Simulation summary

We ran hybrid DFT (HSE06) on ordered Hg0.5Cd0.5P2 [#7] and found that its calculated band gap is 2.05 eV.